Calculated properties

* CoPdNi2N (space group P4/mmm): GGA-PBEsol (remark: not the ground state) density of electronic states g(E) within roughly 0.4 eV on either side of the Fermi level 1.386 states/eV per atom, G$_{H}$ 75.16 GPa, Hill-averaged Young's modulus 204.2 GPa, elastic constant C$_{11}$ 370.1 GPa, elastic constant C$_{12}$ 173.1 GPa, elastic constant C$_{13}$ 173.2 GPa
* cubic AgPtTi$_{6}$ (space group Pm$\bar{3}$): HSE computed band gap 0.00 eV
* orthorhombic HNiRb (space group Cmcm): HSE longitudinal wave velocity of the polycrystalline aggregate 2.847 km/s, shear sound speed (polycrystalline) 1.526 km/s, θ$_{D}$ from elastic constants 177.9 K
* A15 Nb3Si (space group Pm-3n), +1% biaxial strain in the (001) plane: rev-vdW-DF2 density of electronic states g(E) within roughly 0.2 eV on either side of the Fermi level 1.363 states/eV per atom
* trigonal barium zinc oxide (space group P3$_{1}$21), uniaxial [0001] strain of -1.2%: GGA-PBEsol (remark: without LO-TO splitting) highest Γ-point phonon frequency 617 cm⁻¹
* cubic LiPtSiY (space group F$\bar{4}$3m): MACE-MPA-0 (machine-learned potential) average volume per atom 16.8 Å3/atom
* TaNi (space group P4/mmm): HSE density of electronic states g(E) within roughly 0.2 eV on either side of the Fermi level 0.675 states/eV per atom, avg. Fermi velocity v$_{F}$ 5.793 10⁵ m/s
* rhombohedral Ge$_{5}$S$_{2}$Se$_{3}$ (space group R$\bar{3}$m): DFT-LDA computed band gap 0.00 eV
* hexagonal AlAuHf (space group P$\bar{6}$m2): MACE-MPA-0 (machine-learned potential) lowest zone-center optical phonon frequency (negative if imaginary) 75.77 cm⁻¹
* cubic AsAuSr$_{2}$ (space group Fm$\bar{3}$m): GGA-PBEsol formation energy per atom -0.95 eV per atom
* trigonal Hf$_{2}$S$_{6}$Sn (space group P$\bar{3}$m1): M08-HX computed E$_{g}$ (direct) 5.079 eV
* Sc2InAl2N5 (space group R-3m): GGA-PBEsol total (electronic + ionic) dielectric constant 33.0
* triclinic In$_{2}$SSe$_{5}$ (space group P1), uniaxial [001] strain of -1%: HSE06+D3(BJ) lowest zone-center optical phonon frequency (negative if imaginary) 38.89 cm⁻¹
* orthorhombic NiSbSc$_{2}$ (space group Amm2): GGA-PBEsol formation energy per atom -0.69 eV per atom
* hexagonal yttrium dialuminide (space group P6/mmm), (0001) plane strained biaxially by +2%: MACE-MPA-0 (machine-learned potential) lowest zone-center optical phonon frequency (negative if imaginary) 148.0 cm⁻¹
* tetragonal MgTiZr$_{2}$ (space group P4/mmm): LAK density of electronic states g(E) within roughly 0.2 eV on either side of the Fermi level 0.831 states/eV per atom, avg. Fermi velocity v$_{F}$ 2.635 10⁵ m/s